DFT results

PBEsol run on SrPtIn (space group P213), (001) surface, 3.5 Å film finished: E_surf = 0.8 J m-2
PBEsol run on TiNbWAl5 (space group P4/mmm, No. 123), iron incorporated on the tungsten sublattice, 1 in 4 finished: substitutional energy = -0.6 eV
r2SCAN run on VCr8 (space group I4/mmm, No. 139), (1 0 0) surface plane, 4.2 Å film (remark: doubtful) finished: magnetization M = 1.7 μB/atom
MEAM (force field) run on Mn3Co2 (space group C2/c, No. 15) finished: lowest ω_opt(Γ) (< 0 if imaginary) = 111.5 1/cm
PET-MAD-S 1.6 (machine-learned potential) run on imiterite (Ag2HgS2) (space group P21/c), (100) surface, 11.6 Å film finished: E_surf = 0.4 J m-2
HSE06 run on CoPtNiAl (space group R3m, No. 160), (11-20) surface plane, 5.4 Å film (remark: doubtful) finished: work function Φ = 4.4 eV
r2SCAN run on Sc2PbZrO6 (space group R3, No. 146), neutral oxygen vacancy defect (site 1 of 2), 30-atom cell, from the pure elements finished: defect formation energy = 6.3 eV
HSE06 run on Al4Te5S (space group Cm, No. 8) finished: average distance from S to its 2 nearest neighbors = 2.311 Å, average distance from Te to its 2 nearest neighbors = 2.620 Å
GAM run on CdIn7Se8 (space group Cm, No. 8), far pair (remark: doubtful: it includes the strain energy of another functional's geometry) finished: energy change ΔE on forming the pair from isolated defects = -0.068 eV
LDA run on InAlS2 (space group Ima2, No. 46), (0 1 0) surface plane, 9.0 Å film finished: ionization potential (IP) = 5.6 eV
r2SCAN run on D022 tantalum trialuminide, vanadium incorporated on the tantalum sublattice, 1 in 9 finished: average DOS within approximately ±0.4 eV of the Fermi level = 0.172 states/eV per atom
BEEF-vdW run on LaAlSi2 (space group P-3m1), (11-20) surface, 10.4 Å film finished: work function Φ = 3.8 eV
SevenNet-0 (machine-learned potential) run on Sr3CaIrO6 (space group R-3c, No. 167), nitrogen incorporated on the oxygen sublattice, 1 in 24 finished: substitutional energy = 3.9 eV
r²SCAN+SOC run on La3In2Ga (space group P-3m1, No. 164), (10-10) surface plane, 18.8 Å film finished: work function Φ = 3.0 eV
r2SCAN run on melilite-type Ba2CuGe2O7, nitrogen incorporated on the oxygen sublattice (next to 2 Ge), 1 in 28 finished: net μ_spin per cell = 5 μ_B, maximum local spin moment = 0.712 μ_B
r²SCAN+SOC run on HgZnSeTe (space group P1, No. 1), neutral selenium vacancy defect (next to 2 Hg and 2 Zn), 32-atom cell, from the pure elements (remark: doubtful: it includes the strain energy of another functional's geometry) finished: defect formation energy = 2.3 eV